Task: estimate the DFT-PBEsol result for InAl$_{2}$Fe$_{9}$ (P$\bar{3}$m1, no. 164).
Answer: average DOS within approximately ±0.4 eV of the Fermi level 0.701 states/eV per atom, DOS spin polarization near E$_{F}$ -30.78 % and maximum spin magnetic moment on a single atom 2.380 μB

Task: estimate the rVV10 result for FeTiN (P4/nmm, no. 129) (moments aligned in the same direction).
Answer: average DOS within approximately ±0.4 eV of the Fermi level 0.659 states/eV per atom, DOS spin polarization near E$_{F}$ 2.78 % and maximum spin magnetic moment on a single atom 2.010 μB